fcc Cu bicrystal with substitutional Co at its Σ5 (310)[001] symmetric tilt boundary, one Co atom per 0.20 nm² of boundary, pulled along its normal at 0 K with the lateral lattice held, 40-site bicrystal 3.6 Å across at its narrowest with boundaries 12 Å apart, strain counted from the clean bicrystal's length, tension positive by GGA-PBEsol → normal stress (at 18% strain) 20.1 GPa, normal stress (at 19.5% strain) 20.6 GPa